K$_{2}$SiH$_{2}$F$_{4}$ (space group C2/m) by HSE06 hybrid DFT => computed electronic band gap 8.19 eV
SbSe$_{2}$ (space group Cmcm) by r2SCAN+rVV10 => ħω_p 3.57 eV, Fermi velocity v$_{F}$ (rms) 5.23 ×10⁵ m/s, product of electrical resistivity ρ and carrier mean free path λ 24.0 ×10⁻¹⁶ Ω m², minimum plasma energy ħω_p 2.59 eV, ħω_p (max) 4.85 eV, ρ$_{0λ}$ along the best axis 18.4 ×10⁻¹⁶ Ω m²
Hf$_{5}$VFe$_{4}$ (space group P4/mmm) by r2SCAN meta-GGA => DOS at the Fermi level (SOC included) 0.35 per eV per atom, cohesive energy with SOC 5.44 eV/atom
C4H14Cl2NO8Sm (space group P21) by r2SCAN+rVV10 => number of electrons in occupied 2p states per C atom 2.4, centre of gravity of the occupied C 2p states with respect to the top of the valence band -4.92 eV, number of electrons in occupied 2p states per O atom 4.8, centre of gravity of the occupied O 2p states with respect to the top of the valence band -3.10 eV, number of electrons in occupied 3p states per Cl atom 5.6, centre of gravity of the occupied Cl 3p states with respect to the top of the valence band -0.49 eV
Nb$_{6}$GaSb (space group Pm-3) by r2SCAN meta-GGA => local magnetic moment on Nb 0.09 μ_B
Ca$_{2}$FeNb$_{2}$O$_{8}$ (space group C2/c) by r2SCAN+U => single-crystal elastic constant C11 142 GPa, single-crystal elastic constant C12 80.5 GPa, single-crystal elastic constant C13 75.8 GPa, single-crystal elastic constant C22 138 GPa, single-crystal elastic constant C23 103 GPa, single-crystal elastic constant C33 246 GPa
NaZnPO4 (space group P21/c) by r2SCAN meta-GGA => single-crystal elastic constant C44 29.5 GPa, single-crystal elastic constant C55 23.6 GPa, single-crystal elastic constant C66 18.1 GPa, single-crystal elastic constant C15 -5.3 GPa, single-crystal elastic constant C25 3.9 GPa, single-crystal elastic constant C35 -0.5 GPa
MnAgAuAl (space group F-43m) by r2SCAN meta-GGA => number of electrons in occupied 3p states per Al atom 2.9, E$_{F}$-referenced center of mass of the occupied Al 3p partial DOS -3.77 eV